Compound & Space group & Case & Method & E$_{sol}$(La_Sc) [eV] & Solution energy of La on the Sc site at saturation [eV] & Relaxation volume of La on the Sc site [Å³] \\
\hline
scandium zirconium nitride ScZrN$_{2}$ & P4/mmm & dilute La solute & r²SCAN & -0.29 & 1.82 & 12.5 \\